We ran PBEsol on Re substituting for Pb (RePb) in rock-salt PbS (1 of 16 replaced) (remark: doubtful: the moment doesn't fit the electron count, so bands are partly filled on this k-mesh) and found that its net spin moment of the cell is 2.654 μB and its largest spin moment on one atom is 1.689 μB.